When InTeO3Br in No. 31 is calculated with DFT-r2SCAN, the formation energy per atom is -1.3 eV per atom. When CoPtO3 in R-3 is calculated with DFT-r2SCAN, the rigidity modulus is 61 GPa and the modulus of elasticity in tension is 165 GPa.